DFT results

- [Co(C2H3O2)3(H2O)3]⁻ anion in water, octahedral, quartet, ligand bound by 3 carboxyl O; ligand, in any protonation state: acetate: B3LYP-D4/C-PCM with no outer waters shortest bond length from Co to the ligand's carboxyl O 2.099 Å, longest bond length from Co to the ligand's carboxyl O 2.105 Å, shortest bond length from Co to water 2.154 Å, longest bond length from Co to water 2.159 Å